Calculated properties

At the GGA-PBEsol level, Al3Cd5 [Amm2] (-1% biaxial strain in the (001) plane) shows a density of states within about 0.2 eV of the Fermi level of 0.355 states/eV per atom, an energy relative to the unstrained cell of 1.849 meV/atom and a mean in-plane stress, positive in tension of -1.232 GPa.
According to LAK, RuMoWTa [F-43m] (+3% biaxial strain in the (001) plane) has a density of states within about 0.2 eV of the Fermi level of 0.674 states/eV per atom and a mean Fermi velocity of 3.982 10⁵ m/s.
According to GGA-PBEsol, NiCoGeSi [P4mm] (+1.5% biaxial strain in the (100) plane) has a density of states within about 0.2 eV of the Fermi level of 0.515 states/eV per atom, a mean Fermi velocity of 3.240 10⁵ m/s, an energy relative to the unstrained cell of 2.056 meV/atom and a mean in-plane stress, positive in tension of 1.890 GPa.
At the r²SCAN level, Ru3PdGe4 [Pm] shows a density of states within about 0.2 eV of the Fermi level of 0.427 states/eV per atom.
According to r²SCAN, CoRuTaTi [P4mm] has a density of states within about 0.2 eV of the Fermi level of 0.480 states/eV per atom, a mean Fermi velocity of 3.531 10⁵ m/s, a spin polarisation near the Fermi level of 46.92 % and a largest spin moment on one atom of 1.609 μB.
According to GGA-PBE, CuCo7 [P4/mmm] (-0.5% biaxial strain in the (001) plane) has a density of states within about 0.2 eV of the Fermi level of 1.131 states/eV per atom, a spin polarisation near the Fermi level of -73.10 %, a largest spin moment on one atom of 1.658 μB, an energy relative to the unstrained cell of 0.387 meV/atom and a mean in-plane stress, positive in tension of -1.115 GPa.
According to GGA-PBE, TiSnN2 [R-3m] has a density of states within about 0.2 eV of the Fermi level of 0.172 states/eV per atom and a mean Fermi velocity of 2.955 10⁵ m/s.
According to LDA, Zr5C2N3 [R-3m] (at 8 GPa) has a density of states within about 0.2 eV of the Fermi level of 0.237 states/eV per atom.
According to optB88-vdW, Mo4Te3 [R-3m] has a density of states within about 0.2 eV of the Fermi level of 0.799 states/eV per atom.
At the GGA-PBEsol level, GaBi3Br3 [Pm-3m] shows a density of states within about 0.2 eV of the Fermi level of 0.437 states/eV per atom.
According to GGA-PBE, CrTaN2 [P3m1] has a density of states within about 0.2 eV of the Fermi level of 0.471 states/eV per atom, a mean Fermi velocity of 3.655 10⁵ m/s and a spin polarisation near the Fermi level of -0.73 %.
At the WC level, Pd2PtFe [Fm-3m] shows a density of states within about 0.2 eV of the Fermi level of 0.824 states/eV per atom, a mean Fermi velocity of 3.018 10⁵ m/s, a spin polarisation near the Fermi level of -19.20 % and a largest spin moment on one atom of 3.139 μB.
According to GGA-PBEsol, AuPd [R-3m] (-1% biaxial strain in the (0001) plane) has a density of states within about 0.2 eV of the Fermi level of 0.640 states/eV per atom, a mean Fermi velocity of 5.246 10⁵ m/s, an energy relative to the unstrained cell of 2.512 meV/atom and a mean in-plane stress, positive in tension of -2.866 GPa.
At the GGA-PBEsol level, Pd2Co3 [C2/m] shows a density of states within about 0.2 eV of the Fermi level of 0.949 states/eV per atom, a spin polarisation near the Fermi level of -71.39 % and a largest spin moment on one atom of 1.815 μB.
At the LDA level, AlCuPt2 [P4/mmm] (-1.5% uniaxial strain along [110]) shows a density of states within about 0.2 eV of the Fermi level of 0.191 states/eV per atom, a mean Fermi velocity of 5.838 10⁵ m/s, an energy relative to the unstrained cell of 2.618 meV/atom and a uniaxial stress, positive in tension of -4.342 GPa.
According to r²SCAN, VTiO4 [Cmmm] (+1% uniaxial strain along [001]) has a density of states within about 0.2 eV of the Fermi level of 0.456 states/eV per atom, a spin polarisation near the Fermi level of 100 % and a largest spin moment on one atom of 1.013 μB.